We ran PBEsol on NbPtGa in F-43m and found that its G_VRH is 71.77 GPa, its polycrystalline Young's modulus (Hill) is 190.4 GPa, its stiffness matrix element C11 is 249.3 GPa, its stiffness matrix element C12 is 149.7 GPa and its stiffness matrix element C44 is 91.67 GPa. We ran HSE06+D3 on F in Cmce (at 2 GPa) and found that its V/N is 13 Å3/atom. When HfPdGeSi in Pmn21 is calculated with optB86b-vdW, the electronic DOS in a window of about ±0.2 eV centered on the Fermi energy is 0.389 states/eV per atom. We ran HSE06 on Mg3Zn2O5 in R-3m (at 2 GPa) and found that its calculated band-gap energy is 4.8 eV. We ran LDA on zincblende CdTe in F-43m (+1.6% uniaxial strain along [110], other dimensions held) and found that its E(ε) − E(0) is 1.701 meV atom⁻¹ and its axial stress under uniaxial loading (tensile positive) is 1.087 GPa. We ran LDA on Sc2CSe in P63/mmc and found that its electronic DOS in a window of about ±0.2 eV centered on the Fermi energy is 0.108 states/eV per atom. When Al2InNP2 in I-4m2 (-4.5% uniaxial strain along [001]) is calculated with PBEsol, the E(ε) − E(0) is 6.521 meV atom⁻¹ and the axial stress under uniaxial loading (tensile positive) is -2.515 GPa. We ran PET-OMat-S (machine-learned potential) on Li2Ni4AsP3 in Amm2 and found that its incompressibility is 113 GPa. We ran r2SCAN on BeF6NaRb2 in Fm-3m (remark: doubtful: the average over energy may be far from the value at the Fermi level itself, and can even change the other way) and found that its electronic DOS in a window of about ±0.2 eV centered on the Fermi energy is 1.387 states/eV per atom. When Al3AsInSb3 in Cm (at 2 GPa) is calculated with r2SCAN+D3(BJ), the V/N is 28 Å3/atom. We ran PET-OMAD-S (machine-learned potential) on Al3MgRu2 in P4/mmm and found that its E_f is -0.5 eV per atom. When AlAu2BaGa in I-4m2 (on the lattice of BaMgAu2Ga) is calculated with r2SCAN, the out-of-plane (c-axis) ρλ product is 32.58 10⁻¹⁶ Ω m².